Calculated properties

The reaction Ta-N + HF → Ta-F + H-N of one molecule with one Ta-N bond in Ta₃N₅ in the amorphous state (one typical bond, r = 1.91 Å, θ(Ta–N–Ta) = 118°/127° to it, nearest neighbors of attacked Ta: 5 N, of leaving N: 3 Ta) was studied in rev-vdW-DF2 on r2SCAN+rVV10 geometries (remark: the same calculation in r2SCAN+rVV10 missed its lab check on reaction energies; a learned potential made the glass; other bonds change too; the search is unsure in glasses with a metal; the molecule splits at another bond first; the attacked bond doesn't fully break), where its ΔE_rxn (vs. free molecule + empty glass, negative = favourable) equals -0.09 eV.